Simulation summary

Q: What does DFT-r2SCAN give for fluorite-type MgH2?
A: The density of states N(E) averaged over approximately EF ± 0.2 eV is 0.058 states/eV per atom, the G_VRH is 23.89 GPa, the VRH-averaged elastic modulus E is 63.75 GPa, the c11 is 164.6 GPa, the c12 is 14.00 GPa and the c44 is 8.20 GPa.

Q: What does vdW-DF-cx give for TaNbTe (P4mm)?
A: The density of states N(E) averaged over approximately EF ± 0.2 eV is 0.752 states/eV per atom.

Q: What does EAM (force field) give for CoPtNi5 (R3m, #160)?
A: The G_VRH is 69.09 GPa, the VRH-averaged elastic modulus E is 183.7 GPa, the c11 is 293.9 GPa, the c12 is 135.8 GPa, the c13 is 113.0 GPa and the c33 is 303.5 GPa.

Q: What does r2SCAN+SOC give for Sc3Ir2Mg3 (P-62m, #189)?
A: The formation enthalpy is -0.54 eV atom⁻¹.